First-principles data

According to RPBE, the neutral point defect V_Cd (site 2 of 2) in CdZn₂Te₃ in Cm, monoclinic (36-site supercell) has a theoretical maximum gap around the Fermi energy of 1.000 eV and a theoretical highest occupied to lowest unoccupied eigenvalue gap of 0.000 eV. At the PBE level, a (001)-oriented simple cubic Ge surface in Pm3̄m, cubic (t_film = 8.1 Å) shows an average nearest-neighbor distance of 2.647 Å, an extent of the slab's atomic coordinates along the surface normal of 5.294 Å and a closest atom–atom distance of 2.647 Å. According to PBEsol, RuCoNiPt₂Al₅ in Amm2, orthorhombic (remark: doubtful: it includes the strain energy of another functional's geometry) has an E_form of -0.78 eV atom⁻¹. At the PBEsol level, Pt substituting for Ni (next to 2 Co, 9 Fe and 3 Ni) in CoNi2Fe3 in P3m1 (25% Pt) shows a D(E) averaged from about 0.4 eV below to about 0.4 eV above E_F of 0.918 states/eV per atom, a spin polarization around the Fermi energy of -48.44 %, a net spin magnetisation per cell of 21.47 μB and a largest single-site spin moment (m_max) of 2.711 μB. According to PBEsol, a (001)-oriented GeO₂ surface in I4₁/amd, tetragonal (t_film = 13.7 Å) has a WF of 6.67 eV. Measurements on GeO2 (rutile, P42/mnm) find a work function of 5.5 eV. According to PBEsol, the neutral point defect W_Nb in NbW₂CN₂ in C2, monoclinic (24-site supercell) has a D(E) averaged from about 0.4 eV below to about 0.4 eV above E_F of 0.318 states/eV per atom. At the optB88-vdW level, a neutral Si vacancy in β-Si3N4 in P63/m (42-atom cell, Si-rich) (remark: doubtful: it includes the strain energy of another functional's geometry) shows a ΔE_f of 11.23 eV. At the LDA level, the (110) surface of zinc-blende GaSb in F-43m (13.0 Å film) shows an EA of 4.34 eV. In experiments on the (110) surface of GaSb (F-43m), the electron affinity is 4.06 eV (single crystal, (110) face, photoelectric threshold minus gap). At the PBE level, Mn substituting for Fe in B2 FeRh in Pm-3m (12.5% Mn) shows a unit-cell parameter a of 3.019 Å, an average of the 8 shortest interatomic distances from the doping site of 2.630 Å and a change in cell volume per atom of 0.730 %. At the WC level, a neutral Sr vacancy in SrPtSi in P213 (24-atom cell) shows a D(E) averaged from about 0.4 eV below to about 0.4 eV above E_F of 0.349 states/eV per atom. At the SevenNet-0 (machine-learned potential) level, As₃N₅ in Imm2, orthorhombic shows a bulk elastic modulus of 69 GPa. According to vdW-DF-C09, a (112̄0)-oriented Y₂In surface in P6₃/mmc, hexagonal (t_film = 8.0 Å) has a D(E) averaged from about 0.2 eV below to about 0.2 eV above E_F of 1.300 states/eV per atom.